{"formula": "tetragonal Zn2La2AsSbO2", "sg": "P4mm", "case": "biaxially strained by +2.4% in the (001) plane", "xc": "GAM", "remark": "without LO-TO splitting", "maximum zone-center phonon frequency (no LO-TO splitting) [cm^-1]": 348}
{"formula": "orthorhombic Al2GaN3", "sg": "Imm2", "case": "under 12 GPa", "xc": "PBEsol", "remark": "without LO-TO splitting", "maximum zone-center phonon frequency (no LO-TO splitting) [cm^-1]": 773}